Calculated properties

Ag<sub>3</sub>Ga (Pm-3m), +1.6% isotropic strain within the (111) plane by r2SCAN meta-GGA (remark: without LO-TO splitting) => highest Γ-point phonon frequency 158 1/cm
BaAuSn (P6<sub>3</sub>/mmc) by r2SCAN+rVV10 => near-Fermi-level density of states (DOS, window half-width ≈ 0.2 eV) 0.953 states/eV per atom